Task: estimate the DFT-r2SCAN result for ZnPtSc2 (P4/mmm, #123).
Answer: interband contribution to ε2 at 0.5 eV 52, interband contribution to ε2 at 0.75 eV 20, interband contribution to ε2 at 1 eV 23, interband contribution to ε2 at 1.25 eV 21, interband contribution to ε2 at 1.5 eV 17 and interband contribution to ε2 at 2 eV 9.8